DFT results

With MACE-MPA-0 (machine-learned potential), we obtain for La<sub>3</sub>SmN<sub>4</sub> (space group Pm-3m) (remark: doubtful: the cell and its end members may not have kept one structure) an energy of mixing from SmN and LaN in the Fm-3m structure of 21.17 meV/atom.